First-principles data

r²SCAN predicts that magnesium iron scandium sulfide (MgFeScS4) (space group Imma, no. 74) has a D_calc of 2.99 g/cm^3, an energy relative to competing phases of 69 meV atom⁻¹ and an E_coh of 4.57 eV/atom.

HSE06 predicts that Pb2K2TeSe2 (space group C2/c, no. 15) has a calculated E_gap of 1.57 eV.